Compound  Space group  System  Functional  Remark  Result  lab value
(10-10) Al5InN6 surface  P31m, trigonal  9.6 Å thick  r2SCAN  -  E_vac − E_VBM 6.26 eV  -
(001) magnesia surface  -  17.0 Å thick  rigid-ion Morse (force field)  -  E_surf 1.11 J m-2  surface energy 1.2 J/m² ((001) face, extrapolated to 0 K, cleavage or contact angle)
Y2TaNbO8  P1  -  r²SCAN+rVV10  -  volume per atom 11.8 A^3/atom  -
(11-20) GaInAsBi surface  P3m1, trigonal  4.3 Å thick  r2SCAN  doubtful: it includes the strain energy of another functional's geometry  E_surf 0.36 J m-2  -